Simulation summary

| compound | symmetry | method | result |
|---|---|---|---|
| tetragonal BiBa2SbBr2 | P-4m2 | r²SCAN+rVV10 | ρ 6.18 g/cm³; E_coh 3.86 eV/atom; density of states at the Fermi energy 0.04 per eV per atom |
| RbFeSe2 | C2/c | r²SCAN+rVV10 | ρ 4.28 g/cm³; energy above the convex hull of competing phases -57 meV atom⁻¹; E_coh 3.72 eV/atom |